Computed values

[r²SCAN+rVV10] clean GaAs(110), reaction AsH3(g) → AsH2* + H* (dissociative adsorption; AsH2 goes to the Ga atom and H to the As atom) at two top atoms that face each other across a trough (bare Ga and bare As), 1.35 nm² cell: As-Ga distance at the transition state (a bond that the reaction forms) = 2.48 Å, H-As distance at the transition state (a bond that the reaction forms) = 1.72 Å, As-H distance at the transition state (a bond that the reaction breaks) = 1.94 Å, lower bound on the transition state's imaginary frequency = 505 cm-1